Calculated properties

We ran r²SCAN+rVV10 on Br4Cl4ThTi [I-4] and found that its density is 3.96 g/cm³ and its energy above competing phases is 156 meV/atom.

We ran r2SCAN on CuSi4P3 [Pmm2] and found that its density is 3.03 g/cm³, its energy above competing phases is 18 meV/atom, its cohesive energy is 4.28 eV/atom and its states at Fermi level is 0.06 per eV per atom.

We ran r2SCAN on MnMoN2 [R3m] and found that its density is 7.42 g/cm³ and its cohesive energy is 5.25 eV/atom.

When AlLi2Rh [Fm-3m] is calculated with r2SCAN, the density is 4.72 g/cm³, the cohesive energy is 3.29 eV/atom and the states at Fermi level is 0.309 per eV per atom.

When Th4Si3Te2 [R-3m] is calculated with r2SCAN, the density is 8.50 g/cm³, the energy above competing phases is 2 meV/atom, the cohesive energy is 5.76 eV/atom and the states at Fermi level is 0.46 per eV per atom.

We ran r2SCAN on AsTe2Tl [P2/c] and found that its density is 6.94 g/cm³, its energy above competing phases is 23 meV/atom and its cohesive energy is 2.50 eV/atom.

We ran r²SCAN+rVV10 on Hg2Zn3(CN)4Cl2 [Cm] and found that its density is 3.26 g/cm³, its energy above competing phases is 393 meV/atom and its cohesive energy is 3.93 eV/atom.

We ran r2SCAN on B2LuTc [Pnma] and found that its density is 10.14 g/cm³, its cohesive energy is 6.43 eV/atom and its states at Fermi level is 0.097 per eV per atom.